Crystal	Space group	System	Theory	E_form [eV]
PdKSe	P2_1/c	neutral Se vacancy (VSe), Se-rich limit	r2SCAN	3.32